Simulation summary

Q: What does r2SCAN give for the Ge_Si defect in Ba2PtSi [Amm2, #38] (1 out of 8)?
A: The density of states within about 0.4 eV of the Fermi energy is 0.573 states/eV per atom.

Q: What does LDA give for V3Ag2SbS6 [P-62m, #189]?
A: The density of states within about 0.4 eV of the Fermi energy is 0.547 states/eV per atom.

Task: estimate the PBEsol result for Mg2LaZn4 [I4/mmm, #139].
Answer: density of states within about 0.4 eV of the Fermi energy 0.472 states/eV per atom

Task: estimate the HSE06 result for the neutral V_Se defect (site 2 of 3) in Y6CSe5 [C2/m, #12] (36-atom host supercell).
Answer: density of states within about 0.4 eV of the Fermi energy 0.371 states/eV per atom

Q: What does TM give for the Ag_Sc defect in discandium carbide (Sc2C) [P-3m1, #164] (1 out of 18)?
A: The density of states within about 0.4 eV of the Fermi energy is 0.705 states/eV per atom.

Q: What does r2SCAN give for As substituting for Te (site 3 of 3) in Hf2TiSe3Te3 [P3m1] (1 in 12)?
A: The density of states within about 0.4 eV of the Fermi energy is 0.202 states/eV per atom.

Q: What does r2SCAN+SOC give for the W_Hf defect in HfTa5C6 [P-3m1, #164] (1 out of 4)?
A: The density of states within about 0.4 eV of the Fermi energy is 0.289 states/eV per atom.

Task: estimate the PBEsol result for the Ag_Cu defect in CoCu2Al4 [C2/m, #12] (1 out of 10).
Answer: density of states within about 0.4 eV of the Fermi energy 0.552 states/eV per atom

Q: What does PBEsol give for a neutral Ta vacancy (9-fold site) in Ta5B2P [Fmmm] (32-atom cell)?
A: The density of states within about 0.4 eV of the Fermi energy is 0.325 states/eV per atom.

Task: estimate the HSE06 result for Nb11Mo [C2/m, #12].
Answer: density of states within about 0.4 eV of the Fermi energy 1.138 states/eV per atom

Task: estimate the MS-B86bl result for Mg3Sc2Au2Zn [P-4m2, #115].
Answer: density of states within about 0.4 eV of the Fermi energy 0.482 states/eV per atom

Q: What does r2SCAN give for a neutral Ag interstitial in PdAg15 [P-6m2] (32-atom cell)?
A: The density of states within about 0.4 eV of the Fermi energy is 0.272 states/eV per atom.

Task: estimate the r2SCAN+D3(BJ) result for Zr2Pt4S6AsSe5 [Cm, #8] (dopants close together).
Answer: density of states within about 0.4 eV of the Fermi energy 0.173 states/eV per atom

Task: estimate the vdW-DF-C09 result for the Li_Ag defect in Sr7Ag3 [P63mc, #186] (16.7% Li-doped).
Answer: density of states within about 0.4 eV of the Fermi energy 0.814 states/eV per atom

Q: What does vdW-DF-C09 give for the Ga_Al defect (10-fold site) in LaFe4Al8 [C2/m, #12] (1 out of 16)?
A: The density of states within about 0.4 eV of the Fermi energy is 0.629 states/eV per atom, the spin polarization near the Fermi level is -32.81 %, the net spin magnetisation per cell is 11.28 μ_B and the maximum spin magnetic moment on a single atom is 1.494 μ_B.

Task: estimate the r2SCAN result for Sc3Hf2Sb3 [P63/mcm].
Answer: density of states within about 0.4 eV of the Fermi energy 0.593 states/eV per atom